First-principles data

1. transition state of the gas-phase protolysis V(N(CH3)2)4 + N2H4 → V(N(CH3)2)3(NH2NH) + HN(CH3)2, on the doublet potential energy surface: ωB97X-D3(BJ) V-N distance (breaking bond) 2.12 Å, V-N Mayer bond order (breaking bond) 0.55, H-N distance (breaking bond) 1.36 Å, H-N Mayer bond order (breaking bond) 0.39, V-N distance (forming bond) 2.20 Å, V-N Mayer bond order (forming bond) 0.63